Calculations on Sc2Si2S7 in No. 12 with HSE06 yield a computed E_gap of 2.2 eV.